Crystal & Space group & System & Functional & Remark & Result \\
\hline
rock-salt vanadium carbide & - & hydrogen interstitial & PBEsol & - & binding energy for single-H insertion -1.60 eV; volume change on inserting one H atom 3.0 Å³; M_tot(host cell + one H atom) − M_tot(host cell) 0.00 μ_B \\
Y3Co & Pnma & hydrogen interstitial & r2SCAN & - & binding energy for single-H insertion 0.99 eV; volume change on inserting one H atom 4.7 Å³; M_tot(host cell + one H atom) − M_tot(host cell) 0.08 μ_B \\
VOsIrZn & P4/nmm & interstitial H & r2SCAN & - & binding energy for single-H insertion -1.11 eV; volume change on inserting one H atom 3.9 Å³; M_tot(host cell + one H atom) − M_tot(host cell) 0.00 μ_B \\
LaCo8NiSi4 & I4/mcm & hydrogen interstitial & r2SCAN & - & binding energy for single-H insertion 0.21 eV; volume change on inserting one H atom 2.6 Å³; M_tot(host cell + one H atom) − M_tot(host cell) 0.46 μ_B; decrease in total magnetic moment on adding one H atom -0.46 μ_B \\
Sc3Mg12Si & P21/m & hydrogen interstitial & r2SCAN & - & binding energy for single-H insertion 1.14 eV; volume change on inserting one H atom 1.7 Å³; M_tot(host cell + one H atom) − M_tot(host cell) 0.00 μ_B \\
LiSi2N3 & Pbcn & interstitial H & r2SCAN & - & binding energy for single-H insertion -2.88 eV; volume change on inserting one H atom 2.7 Å³; M_tot(host cell + one H atom) − M_tot(host cell) 1 μ_B \\
TlCrTe2 & R-3m & hydrogen interstitial & r2SCAN+rVV10 & - & binding energy for single-H insertion -0.99 eV; volume change on inserting one H atom 11.0 Å³; M_tot(host cell + one H atom) − M_tot(host cell) 1 μ_B \\
CoNiBeSi & F-43m & interstitial H & BEEF-vdW & in a cell of 16 atoms & binding energy for single-H insertion -1.33 eV; volume change on inserting one H atom 2.9 Å³ \\
behierite (tantalum borate) & - & hydrogen interstitial & r2SCAN & may include the filling of a band & binding energy for single-H insertion -2.30 eV \\
Ni2AlB2 & Cmmm & hydrogen interstitial & r2SCAN & - & binding energy for single-H insertion -1.09 eV; volume change on inserting one H atom 3.0 Å³; M_tot(host cell + one H atom) − M_tot(host cell) 0.00 μ_B \\
Sr4Zr2GeSiO12 & R-3 & hydrogen interstitial & r2SCAN & - & binding energy for single-H insertion -3.24 eV; volume change on inserting one H atom 4.0 Å³; M_tot(host cell + one H atom) − M_tot(host cell) 1 μ_B \\
InAl2P3 & Cc & interstitial H & r2SCAN & - & binding energy for single-H insertion -1.88 eV; volume change on inserting one H atom 5.9 Å³; M_tot(host cell + one H atom) − M_tot(host cell) 1 μ_B \\
Ba6La6RhPd24Zn8 & Pm-3m & hydrogen interstitial & r2SCAN & - & binding energy for single-H insertion 1.12 eV; volume change on inserting one H atom -6.4 Å³; M_tot(host cell + one H atom) − M_tot(host cell) 0.00 μ_B \\
BeAl2SiN4 & I-4 & hydrogen interstitial & r2SCAN & - & binding energy for single-H insertion -2.86 eV; volume change on inserting one H atom 5.5 Å³; M_tot(host cell + one H atom) − M_tot(host cell) 1 μ_B \\
LiCaPd & P4/nmm & hydrogen interstitial & r2SCAN & - & binding energy for single-H insertion 0.46 eV; volume change on inserting one H atom 2.3 Å³; M_tot(host cell + one H atom) − M_tot(host cell) 0.00 μ_B \\
Ga2AlP3 & P3m1 & interstitial H & r2SCAN & - & binding energy for single-H insertion -2.02 eV; volume change on inserting one H atom 10.9 Å³; M_tot(host cell + one H atom) − M_tot(host cell) 1 μ_B \\
ErAu3 & Pmmn & hydrogen interstitial & r2SCAN & 4f moments left out & binding energy for single-H insertion -0.51 eV; volume change on inserting one H atom 4.5 Å³; M_tot(host cell + one H atom) − M_tot(host cell) 0.00 μ_B \\
Sc3SbTe3 & P2/m & interstitial H & r2SCAN+rVV10 & - & binding energy for single-H insertion -0.50 eV; volume change on inserting one H atom 7.1 Å³; M_tot(host cell + one H atom) − M_tot(host cell) 0.00 μ_B \\
CsTe4 & P21/c & interstitial H & r2SCAN+rVV10 & - & binding energy for single-H insertion -0.73 eV; volume change on inserting one H atom 25.6 Å³; M_tot(host cell + one H atom) − M_tot(host cell) 0.00 μ_B \\
Mg3VO4 & Pm-3m & interstitial H & r2SCAN+U & - & binding energy for single-H insertion -2.51 eV; volume change on inserting one H atom 3.8 Å³; M_tot(host cell + one H atom) − M_tot(host cell) 1 μ_B \\
GdMgBO4 & Pnma & hydrogen interstitial & r2SCAN & - & binding energy for single-H insertion -2.50 eV; volume change on inserting one H atom 8.1 Å³; M_tot(host cell + one H atom) − M_tot(host cell) 1 μ_B \\
Mn2CoSn3 & Cmmm & hydrogen interstitial & r2SCAN & - & binding energy for single-H insertion 0.07 eV; volume change on inserting one H atom 0.3 Å³; M_tot(host cell + one H atom) − M_tot(host cell) -0.02 μ_B; decrease in total magnetic moment on adding one H atom 0.02 μ_B \\
Ta4NbC5 & P63/mmc & hydrogen interstitial & r2SCAN & - & binding energy for single-H insertion -1.00 eV; volume change on inserting one H atom 2.1 Å³; M_tot(host cell + one H atom) − M_tot(host cell) 0.00 μ_B \\
MnP-type PdSi & Pnma & interstitial H & r2SCAN & - & binding energy for single-H insertion -1.33 eV; volume change on inserting one H atom 5.3 Å³; M_tot(host cell + one H atom) − M_tot(host cell) 0.00 μ_B \\
Ti2Ge3Si & C2 & interstitial H & r2SCAN & in a cell of 12 atoms & binding energy for single-H insertion -0.54 eV; volume change on inserting one H atom 2.9 Å³ \\
Co5Si & Pmmn & hydrogen interstitial & r2SCAN & - & binding energy for single-H insertion -0.38 eV; volume change on inserting one H atom -0.1 Å³; M_tot(host cell + one H atom) − M_tot(host cell) -0.81 μ_B; decrease in total magnetic moment on adding one H atom 0.81 μ_B \\
Mo3Sb4Te3 & Im-3m & hydrogen interstitial & r2SCAN+rVV10 & - & binding energy for single-H insertion -0.97 eV; volume change on inserting one H atom 7.1 Å³; M_tot(host cell + one H atom) − M_tot(host cell) -0.92 μ_B \\
GaAlP2 & I-42d & interstitial H & r2SCAN+rVV10 & may include the filling of a band & binding energy for single-H insertion -2.01 eV \\
Ni9ZnGa8 & P-31m & hydrogen interstitial & r2SCAN & - & binding energy for single-H insertion -0.89 eV; volume change on inserting one H atom 3.9 Å³; M_tot(host cell + one H atom) − M_tot(host cell) 0.00 μ_B \\
IrPdAs4 & P21/c & interstitial H & r2SCAN+rVV10 & - & binding energy for single-H insertion -0.29 eV; volume change on inserting one H atom 2.4 Å³; M_tot(host cell + one H atom) − M_tot(host cell) 0.00 μ_B \\
Pm2O3 & P-3m1 & interstitial H & r2SCAN & 4f moments left out & binding energy for single-H insertion -2.26 eV; volume change on inserting one H atom 1.0 Å³; M_tot(host cell + one H atom) − M_tot(host cell) 1 μ_B \\
LaFe4Co5Si4 & I4/mcm & hydrogen interstitial & r2SCAN & - & binding energy for single-H insertion 0.54 eV; volume change on inserting one H atom 2.4 Å³; M_tot(host cell + one H atom) − M_tot(host cell) 0.19 μ_B; decrease in total magnetic moment on adding one H atom -0.19 μ_B \\